DFT results

According to LDA, Sb substituting for Bi in rhombohedral BiAlO3 in R3c (25% Sb) has a calculated largest spacing between adjacent energy levels near the Fermi level of 2.578 eV and a calculated HOMO-LUMO gap of 2.578 eV.
According to PET-OMAD-S+D3(BJ) (machine-learned potential), Sr2TeH2 in I4/mmm has a mean atomic volume of 20.5 Å³ per atom.
At the PET-OMat-S (machine-learned potential) level, a neutral nickel-on-aluminum antisite defect (Ni_Al) (next to 6 Ni) in trigonal Hf2PdNi3Al2 in P3m1 (pure-element reservoirs, 32-atom supercell) shows an E_f of 1.25 eV.
According to vdW-DF2, barium replacing lanthanum (Ba_La) (site 3 of 4) in monoclinic LaP2 in Cc (1-in-8 replacement) (remark: doubtful: it includes the strain energy of another functional's geometry) has a substitution energy E_sub of 1.32 eV.
At the BEEF-vdW level, S substituting for N in Ni3N in P6322 (16.7% S) shows a density of states within about 0.4 eV of the Fermi energy of 0.666 states/eV per atom.
According to PBEsol, tetragonal Ag8In in I4/mmm has a min. optical phonon freq. at Γ (imag. as negative) of 86.30 cm^-1.
At the PBEsol level, tetragonal Ti5WMn4 in P4/mmm shows a unit cell dimension a of 2.960 Å and a c-axis length of 15.16 Å.
At the r2SCAN+rVV10 level, the (110) surface of Sr3BeN2O in P4/mmm (10.6 Å film) shows a calculated E_g of 1.21 eV.
At the HSE06 level, bismuth replacing phosphorus (Bi_P) in cubic RbK2P in Fm-3m (1-in-8 replacement) shows a substitution energy E_sub of -0.69 eV.
At the r2SCAN level, titanium replacing yttrium (Ti_Y) in rhombohedral YLuO3 in R-3 (1-in-6 replacement) shows a unit cell dimension a of 5.667 Å, a c-axis length of 14.77 Å, a mean dopant-site bond length (CN = 6) of 2.117 Å and a ΔV/V (per-atom volumes) of -2.663 %.
According to HSE06, a (010)-oriented monoclinic AgCdAlTe3 surface in Cm (slab thickness = 8.9 Å) has an electron affinity of 3.40 eV.
At the LDA level, monoclinic CdSnAt4 in P21/m shows a hole conductivity effective mass (directional harmonic mean) of 0.596 mₑ, a highest Γ-point phonon frequency of the simulation cell of 142.6 cm^-1 and a mixing energy relative to CdAt2 and SnAt2 in the R-3m structure of 7.570 meV per atom.
At the LDA level, sodium replacing yttrium (Na_Y) in CaC2-type YC2 (1-in-8 replacement) shows a density of states within about 0.4 eV of the Fermi energy of 0.236 states/eV per atom.
According to HSE06, MgAg2SiTe4 in I-42m has a calculated minimum vertical band gap of 1.451 eV.
According to HSE06, a (100)-oriented orthorhombic SrCuZn3 surface in Cmcm (slab thickness = 9.0 Å) has a density of states within about 0.2 eV of the Fermi energy of 0.453 states/eV per atom.
According to LDA, a (010)-oriented orthorhombic FrAgS surface in Cmcm (slab thickness = 13.7 Å) has a calculated E_g of 1.28 eV.